DFT results

Calculations on MgZn2CrN4 (Pmn21) with r2SCAN meta-GGA yield a one-dimensional r.m.s. amplitude of vibration of magnesium atoms at 298 K of 0.081 Å, a one-dimensional r.m.s. amplitude of vibration of zinc atoms at 298 K of 0.078 Å, a one-dimensional r.m.s. amplitude of vibration of chromium atoms at 298 K of 0.057 Å and a one-dimensional r.m.s. amplitude of vibration of nitrogen atoms at 298 K of 0.074 Å. With r2SCAN + SOC, we obtain for conduction electrons in BiB₂O₄F (P3₂, no. 145) a thermopower S with 1e+18 carriers/cm³ at room temperature of -688 uV/K, a thermopower S with 1e+19 carriers/cm³ at room temperature of -490 uV/K, a thermopower S with 1e+20 carriers/cm³ at room temperature of -292 uV/K and a thermopower S with 1e+21 carriers/cm³ at room temperature of -102 uV/K.